Simulation summary

DFT (PBEsol) run on In5AlN4As2 (space group P3m1), neutral As vacancy (next to 4 In), 36-atom cell, from the pure elements finished: energy of formation = -1.12 eV
mBEEF run on IrBa (space group P63/mmc), neutral C interstitial defect (C_i), 32-atom cell, Ba-rich growth conditions (remark: doubtful: it includes the strain energy of another functional's geometry) finished: energy of formation = 0.92 eV
HSE06 hybrid DFT run on ZnCd7Se5Te3 (space group Pm), neutral antisite Zn on the Te sublattice (ZnTe) (site 3 of 3), 32-atom cell, chemical potentials of the pure elements finished: energy of formation = 3.30 eV
MACE-MPA-0 (machine-learned potential) run on LaScZn2 (space group P4/mmm), neutral Zn interstitial, 32-atom cell, from the pure elements finished: energy of formation = 1.49 eV
r2SCAN+rVV10 run on TaWCr2 (space group Fm-3m), neutral Ta vacancy, 32-atom cell, from the pure elements finished: energy of formation = 5.12 eV
HSE06 hybrid DFT run on HgCd5Te6 (space group R3), neutral Te monovacancy (VTe) (site 3 of 4), 24-atom cell, chemical potentials of the pure elements (remark: doubtful: it includes the strain energy of another functional's geometry) finished: energy of formation = 2.36 eV
DFT-LDA run on In3AlN3P (space group P3m1), neutral P vacancy, 32-atom cell, from the pure elements (remark: doubtful: it includes the strain energy of another functional's geometry) finished: energy of formation = -0.07 eV
DFT (PBEsol) run on In7Co3 (space group Im-3m), neutral In monovacancy (VIn) (4-fold site), 40-atom cell, In-rich growth conditions finished: energy of formation = 2.32 eV
PET-OMAD-S (machine-learned potential) run on Pd7Cu2 (space group P-31m), neutral Cu vacancy, 27-atom cell, Pd-rich finished: energy of formation = 1.40 eV
r2SCAN-L run on Al2TeSe4 (space group I4/m), neutral antisite Te on the Se sublattice (TeSe), 28-atom cell, chemical potentials of the pure elements finished: energy of formation = 0.61 eV
r2SCAN meta-GGA run on AlGaAsSb (space group P-4m2), neutral Al monovacancy (VAl) (next to 4 Sb), 32-atom cell, chemical potentials of the pure elements (remark: doubtful) finished: energy of formation = 2.60 eV
MACE-MPA-0 (machine-learned potential) run on Ta2W2S3Se5 (space group Pm), neutral Se interstitial, 24-atom cell, from the pure elements (remark: doubtful: it includes the strain energy of another functional's geometry) finished: energy of formation = 2.59 eV
DFT (PBEsol) run on Ba9Ge4O (space group C2/m), neutral Ba monovacancy (VBa) (14-fold site), 28-atom cell, chemical potentials of the pure elements (remark: doubtful: it relaxed to a cell whose proportions differ from the given one's by over 8%) finished: energy of formation = 2.17 eV
r2SCAN+SOC run on In4CuIr (space group Fmmm), neutral In monovacancy (VIn), 24-atom cell, chemical potentials of the pure elements (remark: doubtful: it includes the strain energy of another functional's geometry) finished: energy of formation = 0.77 eV
DFT (PBEsol) run on Y3Se2 (space group R-3m), neutral Y monovacancy (VY) (6-fold site), 35-atom cell, Y-rich growth conditions finished: energy of formation = 1.92 eV
DFT-LDA run on MgCa3O4 (space group P4/mmm), neutral Ca monovacancy (VCa) (site 2 of 2), 32-atom cell, chemical potentials of the pure elements (remark: doubtful: it includes the strain energy of another functional's geometry) finished: energy of formation = 9.84 eV